DFT-r2SCAN gives TaV3Au8 (space group Immm) a DOS within ~0.4 eV of EF of 0.659 states/eV per atom, a spin polarization P close to the Fermi level of 21.48 % and a maximum site-projected spin moment of 2.416 Bohr magnetons.

r2SCANh predicts that Ga2Zn2S2Se3 (space group P-3m1, no. 164) has a calculated minimum direct energy gap of 1.333 eV.

SevenNet-0 (machine-learned potential) predicts that PtBa2LiO6 (space group P4/mmm, no. 123) has a softest optical mode frequency at q = 0 (negative if unstable) of 68.90 1/cm.

PET-OMat-S (machine-learned potential) predicts that Cu3AsS4 (space group Pc) has a Voigt–Reuss–Hill shear modulus of 18.80 GPa, a Young's modulus E in the Hill approximation of 50.77 GPa, a max. Γ phonon freq. (computed cell) of 323.8 1/cm, a total energy with respect to the I-42m-ordered phase of 49.02 meV atom⁻¹, a ν_VRH of 0.350 and a longitudinal acoustic velocity (polycrystalline average) of 4.306 km/s. Experimentally, Cu3AsS4 (phase not stated) has a shear modulus of 47.5 GPa (298 K, ultrasound), a Young's modulus of 132 GPa (298 K) and a longitudinal speed of sound of 5.5 km/s (298 K, ultrasound).